We ran r2SCAN+rVV10 on monoclinic TiPtS₂Se₂ in C2/m (remark: doubtful: it includes the strain energy of another functional's geometry) and found that its formation energy is -0.9 eV/atom.

We ran PBE+U on Cs3B2V3O12 in P-62m and found that its formation energy is -2.3 eV/atom.

When hexagonal Zr₅SiSn₃ in P6₃/mcm is calculated with PBEsol, the formation energy is -0.8 eV/atom.

We ran LDA on orthorhombic Pb₄SSe₃ in Pmm2 (remark: doubtful: it includes the strain energy of another functional's geometry) and found that its formation energy is -0.5 eV/atom.

We ran PBE+D3(BJ) on monoclinic W₃NbS₄Te₄ in Pm and found that its formation energy is -0.5 eV/atom.

When trigonal Si₄C₃Ge in P3m1 is calculated with rev-vdW-DF2, the formation energy is 0.0 eV/atom.

When trigonal Ga₄TeSe₃ in P3m1 is calculated with PBE+D3, the formation energy is -0.5 eV/atom.

We ran PBE on orthorhombic AgInSTe in I2₁2₁2₁ (remark: doubtful: it includes the strain energy of another functional's geometry) and found that its formation energy is -0.3 eV/atom.

When rhombohedral Ti₂Si₄C₅ in R3̄m is calculated with rVV10, the formation energy is -0.2 eV/atom.

We ran PET-MAD-S 1.6 (machine-learned potential) on trigonal Al₅GaSb₆ in P31m and found that its formation energy is -0.2 eV/atom.

We ran AM05 on tetragonal ZnGeSi₂P₄ in I4̄ (remark: doubtful: it includes the strain energy of another functional's geometry) and found that its formation energy is -0.1 eV/atom.

We ran r2SCAN on rhombohedral Rb₂CdSe₂O₆ in R3̄m and found that its formation energy is -1.4 eV/atom.